Ru(10-15) with adsorbed Ru(C2H5) by optB88-vdW//rev-vdW-DF2 (remark: the same calculation in rev-vdW-DF2 missed its lab check) → formation energy referenced to solid Ru and gas-phase CH4 and H2 0.88 eV
4H-SiC(000-1) with an adlayer of H, reaction SiH4(g) + H* → SiH3* + H2(g) (exchange with a surface group; the molecule's Si atom gives one of its own H atoms to the leaving group, and takes the surface's) at a surface C atom, periodic cell with a 0.98 nm² cross section by RPBE//r2SCAN+rVV10 (remark: not checked against measurements; a higher saddle may lie on the way; an unconfirmed saddle) → energy barrier relative to the adsorbed reactants 3.01 eV, energy of the activated complex with the isolated reactants taken as zero 3.09 eV, reverse energy barrier from the product state before desorption 2.80 eV, overall kinetic barrier (largest E_later − E_earlier over all pairs of states, counting desorption) 3.09 eV
layered hexagonal GaN co-doped with 4.17 cat% Ca and 4.17 cat% Zr, held flat, fully relaxed, single Ga44Ca2Zr2N48 SQS by r2SCAN (remark: the same calculation in HSE06 missed its lab check) → computed band gap (counting any defect levels) 1.77 eV
low-density non-crystalline InGaZnO4 (mass density 4.75 g/cm³), Ga atom (bonded to 4 O; 3.77 Å from the defect) at an O vacancy holding one H (charge -1; as H on metal; the missing O was bonded to 2 In, 1 Ga and 1 Zn; nearest metals Ga at 1.7 Å, Zn at 2.6 Å, In at 2.6 Å, In at 3.0 Å and Zn at 3.4 Å) by r2SCAN (remark: such values missed their lab check; a learned potential made the glass; it may ionize in a larger cell; metals trap two of the electrons, and in HSE06 such forms are almost never as stable as charge +1; includes a lasting rearrangement of the glass) → NQCC C_Q for Ga-71 -18.6 MHz, η (EFG) 0.62
substitutional Ti at a lattice site 0.7 Å below the stepped Ir(211) surface by r2SCAN+rVV10 on rescaled rev-vdW-DF2 geometries (remark: the same calculation in rev-vdW-DF2 missed its lab check on pure metals) → substitutional energy of Ti at the Ir site (μ_Ti and μ_Ir from the pure solids) -2.90 eV, E_segr from a like site at 4.6 Å depth to this site (negative if exothermic) -0.19 eV
amorphous HfO2 with 6.7 OH per nm², tetrakis(tert-butoxo)hafnium adsorbed on a full inhibitor layer of butanethiol (bound by BuSH + OH* → C4H9S* + H2O; 3.3 per nm²), 1.19 nm² cell by transition-state theory on optB88-vdW//r2SCAN+rVV10 (remark: not checked against measurements; crowded by its periodic images; one patch of a glass that a learned potential made; with estimated vibrations) → Arrhenius Ea for molecular desorption at 250 °C 1.41 eV, base-10 logarithm of the rate constant for desorption of the intact molecule in s⁻¹ at 150 °C 4.0, base-10 logarithm of the rate constant for desorption of the intact molecule in s⁻¹ at 250 °C 7.3, base-10 logarithm of the rate constant for desorption of the intact molecule in s⁻¹ at 350 °C 9.4
nickel monosilicide (space group Pnma, No. 62), helium trapped by the silicon vacancy, He coordinated by 6 Ni and 4 Si, vacancy formation energy included, He referenced to He gas and removed Si to elemental Si by r2SCAN (remark: not checked against measurements) → solution energy E_sol excluding zero-point energy 3.15 eV, heat of solution with zero-point correction 3.22 eV
quartz (silicon(IV) oxide) (space group P3_221, No. 154), fluorine-vacancy pair (F(O)–V(Si)), charge -1, C1 symmetry, local vibrational mode: the highest of 2, mainly a stretch of O-O, in a phonon gap by HSE06 at r2SCAN's lattice (remark: its lab check passed, but had no case like this) → harmonic wavenumber 1064 cm-1
free pair of neutral silicon and zirconium atoms, lowest-energy electronic solution found, vs. two non-interacting atoms by scalar-relativistic r2SCAN (remark: not checked against measurements) → interatomic potential at 0.5 Å 1110.6 eV, interatomic potential at 0.6 Å 622.5 eV, interatomic potential at 0.7 Å 380.5 eV, interatomic potential at 0.8 Å 248.7 eV
FeSi-type ruthenium monosilicide, selenium atom occupying a silicon lattice site, at the chemical-potential limit giving the lowest formation energy, Δμ(Se) = -0.78 eV, Δμ(Si) = -1.32 eV (elemental references) by r2SCAN with HSE06 band edges + a hydrogenic model with r2SCAN's band mass (remark: an unsure finite-size correction; not checked against measurements) → formation energy at the VBM for charge state +1 2.01 eV, formation energy at the VBM for charge state 0 2.74 eV
the first intermediate in the aqueous cleavage of the Si-N bond of Si(NH2)2F-NHSiH3 (a cluster model of silicon nitride) by OH⁻ with N(CH3)4⁺, 3 further explicit waters, etchant at 1 mol/L, its parts already together, associative path; at this point: adduct by ωB97M-V/SMD//B3LYP-D4 → Si(central)–N(leaving) Wiberg index 0.72, IAO charge on the central Si atom 1.78 e, leaving N atom charge (IAO) -1.18 e, Wiberg bond index (WBI) for the new Si-O bond 0.54
amorphous In-Ga-Zn oxide (In:Ga:Zn = 1:1:2), O atom (bonded to 1 In, 1 Ga and 1 Zn; to 1 In, 1 Ga and 2 Zn without the defect; 3.25 Å from the defect) at interstitial H (charge -1; as a hydroxyl; nearest metals Ga at 2.4 Å, In at 2.6 Å, Zn at 2.9 Å, Ga at 3.1 Å and Ga at 3.3 Å) by r2SCAN (remark: such values missed their lab check; a learned potential made the glass; metals trap two of the electrons, and in HSE06 such forms are almost never as stable as charge +1; includes a lasting rearrangement of the glass; the sign means little, as η is near 1) → NQCC C_Q for ¹⁷O 4.31 MHz, η (EFG) 0.99
gas-phase dissociative ionization e⁻ + MoO2Cl(NMe2) → MoO2Cl⁺ + NMe2 + 2 e⁻ by PBE0-D3(BJ)//ωB97X-D3(BJ) (remark: not checked against measurements) → 0 K thermochemical limit for the reaction 12.96 eV
titanium monosilicide (space group Pnma, No. 62), native silicon interstitial by r2SCAN + transition-state theory with r2SCAN vibrations (remark: this method missed its lab check on diffusion in compounds) → log10 of the defect diffusion coefficient along the c axis in cm²/s at 300 °C -15.1
clean Si(111) 2×2 surface with Si adatoms, reaction SiH2Cl2(g) → SiH2Cl* + Cl* (dissociative adsorption; SiH2Cl goes to the Si rest atom and Cl to the Si adatom) at an adatom and the nearest rest atom (bare Si and bare Si), 1.54 nm² slab cell by HSE06-D3(BJ)//r2SCAN+rVV10 (remark: not checked against measurements) → adsorption energy of the reactant before it reacts (negative values mean binding) -0.52 eV, E_rxn (product vs. separated reactants) -2.40 eV
Hf0.5Zr0.5O2 in the tetragonal P42/nmc structure with Y replacing 6.25% of the cations, charge-balanced by vacancies on 1.56% of the O sites, epitaxially strained to the (111) plane of the polar phase at +3% biaxial strain, in its own lowest-energy orientation, single Hf15Zr15Y2O63 SQS by r2SCAN+rVV10 (remark: this method missed its lab check; the tetragonal cell is distorted, and is tetragonal only on average) → average low-frequency dielectric constant at constant strain 39.7, static εzz at fixed strain, z along the film normal and the fourfold axis at about 55° to z 25.1, smallest principal static relative permittivity, strain-clamped 19.9, middle eigenvalue of the static dielectric tensor at fixed strain 35.9, ε_max^S (static, largest principal value) 63.2